Ni(111)/LaAlO3(10−10) (rhombohedral perovskite structure) by r2SCAN+rVV10 with HSE06 band edges => Schottky barrier Φn 2.05 eV
a-TaO2.14N0.24/4H-SiC by r2SCAN with hybrid band edges (remark: a learned potential made the glass; this method failed a lab check: barrier for electrons) => conduction-band edge of TaO2.14N0.24 above that of 4H-SiC 0.179 eV
Pnma TiSi(110) on P63/mmc WSe2(0001) by r2SCAN+rVV10 with HSE06 band edges (remark: this method failed a lab check: a barrier's change between two metals on one substrate) => Schottky barrier Φn 0.412 eV, Schottky barrier Φp 1.00 eV
P63/mmc Zr(0001) on F-43m BP(111)B by r2SCAN+rVV10 with HSE06 band edges (remark: this method failed a lab check: a barrier's change between two metals on one substrate) => Schottky barrier Φn 0.559 eV, Schottky barrier Φp 1.39 eV
Pm-3m AuZn(110) on Ia-3 La2O3(110) by r2SCAN+rVV10 with HSE06 band edges (remark: this method failed a lab check: a barrier's change between two metals on one substrate) => Schottky barrier Φn 1.86 eV, Schottky barrier Φp 3.05 eV
ε-ZnO2H2(001) covered by monoclinic CoGe(100) by r2SCAN+rVV10 with HSE06 band edges (remark: this method failed a lab check: a barrier's change between two metals on one substrate) => Schottky barrier Φn 1.88 eV, Schottky barrier Φp 3.05 eV
Pb(111)/Al2O3(100) (β-gallia structure) by r2SCAN+rVV10 with HSE06 band edges => Schottky barrier Φn 2.47 eV
hexagonal perovskite Ba5Nb4O15(0001) covered by fcc Pd(111) by r2SCAN+rVV10 with HSE06 band edges (remark: this method failed a lab check: a barrier's change between two metals on one substrate) => Schottky barrier Φn 1.14 eV, Schottky barrier Φp 2.96 eV
Fm-3m Pt(111) on Cm ScAl3N4(010) [wurtzite (11-20)] by r2SCAN+rVV10 with HSE06 band edges (remark: this method failed a lab check: a barrier's change between two metals on one substrate) => Schottky barrier Φn 2.97 eV, Schottky barrier Φp 2.07 eV
FeGe–Ge(110) interface by r2SCAN with HSE06 band edges => Schottky barrier Φn 0.527 eV, Schottky barrier Φp 0.126 eV
orthorhombic YCuS2(100) covered by hexagonal AuSn(10-10) by r2SCAN+rVV10 with HSE06 band edges (remark: this method failed a lab check: a barrier's change between two metals on one substrate) => Schottky barrier Φn 1.02 eV, Schottky barrier Φp 1.64 eV
monoclinic Y2GeO5(20-1) covered by tetragonal CuAl2(211) by r2SCAN+rVV10 with HSE06 band edges (remark: this method failed a lab check: a barrier's change between two metals on one substrate) => Schottky barrier Φn 1.46 eV, Schottky barrier Φp 4.40 eV
orthorhombic Ca3SiO(100) covered by NiAs-type RhTe(10-10) by r2SCAN+rVV10 with HSE06 band edges (remark: this method failed a lab check: a barrier's change between two metals on one substrate) => Schottky barrier Φn 0.824 eV, Schottky barrier Φp -0.270 eV
orthorhombic SrCaSn(101) covered by fcc Al(100), fit 3 by r2SCAN+rVV10 with HSE06 band edges (remark: this method failed a lab check: a barrier's change between two metals on one substrate) => Schottky barrier Φn 0.0616 eV, Schottky barrier Φp 0.558 eV
tetragonal Sr4As2O(001) covered by tetragonal W2B(001) by r2SCAN+rVV10 with HSE06 band edges (remark: this method failed a lab check: a barrier's change between two metals on one substrate) => Schottky barrier Φn 0.0630 eV, Schottky barrier Φp 1.69 eV
Fm-3m Ag(111) on I-42m Zr3GeO8(001), fit 2 by r2SCAN+rVV10 with HSE06 band edges (remark: this method failed a lab check: a barrier's change between two metals on one substrate) => Schottky barrier Φn 1.29 eV, Schottky barrier Φp 4.42 eV
hexagonal MoSe2(0001) covered by cubic ScPt(110) by r2SCAN+rVV10 with HSE06 band edges (remark: this method failed a lab check: a barrier's change between two metals on one substrate) => Schottky barrier Φn 0.424 eV, Schottky barrier Φp 0.978 eV
Pnma Co2Si(100) on F-43m AlP(110) by r2SCAN+rVV10 with HSE06 band edges (remark: this method failed a lab check: a barrier's change between two metals on one substrate) => Schottky barrier Φn 0.902 eV, Schottky barrier Φp 1.36 eV
InSe(0001) [P6_3/mmc] covered by fcc Pb(111) by r2SCAN+rVV10 with HSE06 band edges (remark: this method failed a lab check: a barrier's change between two metals on one substrate) => Schottky barrier Φn -0.322 eV, Schottky barrier Φp 1.44 eV
Ru–CdSe(000-1) interface by r2SCAN with HSE06 band edges (remark: this method failed a lab check: a barrier's change between two contacts on one III–V crystal; this method failed a lab check: a barrier's change between two nitrides or other such compounds on Si or Ge) => Schottky barrier Φn 0.251 eV, Schottky barrier Φp 1.16 eV
P63/mmc C(0001) on Fddd RuGa2(010) by r2SCAN+rVV10 with HSE06 band edges (remark: this method failed a lab check: a barrier's change between two metals on one substrate) => Schottky barrier Φn 0.955 eV, Schottky barrier Φp -0.366 eV
cubic AlAs(110) covered by cubic ScAl3(110) by r2SCAN+rVV10 with HSE06 band edges (remark: this method failed a lab check: a barrier's change between two metals on one substrate) => Schottky barrier Φn 1.00 eV, Schottky barrier Φp 0.977 eV
In–ZnTe(001) interface by r2SCAN with HSE06 band edges (remark: this method failed a lab check: a barrier's change between two contacts on one III–V crystal; this method failed a lab check: a barrier's change between two nitrides or other such compounds on Si or Ge) => Schottky barrier Φn 1.04 eV, Schottky barrier Φp 0.921 eV [lab value: In on ZnTe: Schottky barrier for holes = 1 eV (film, 1e+18 carriers per cm³, p-type, N-doped, diode ideality factor near 2, capacitance-voltage)]
tetragonal Cu2CdSiTe4(001) covered by β-WP2(010) by r2SCAN+rVV10 with HSE06 band edges (remark: this method failed a lab check: a barrier's change between two metals on one substrate) => Schottky barrier Φn 0.621 eV, Schottky barrier Φp 0.518 eV